1. monoclinic HfO2 (P21/c, monoclinic), Nb_{Hf}-V_{O}, oxygen site having 4 hafnium neighbours, mean distance 2.20 Å, excess of spin-up over spin-down worth 0 μB at charge +1 and 1 μB at charge 0: HSE06 generalised configuration coordinate offset ΔQ between the +1 and 0 charge states 1.81 amu^½ Å, largest single-atom relaxation between charge states +1 and 0 0.11 Å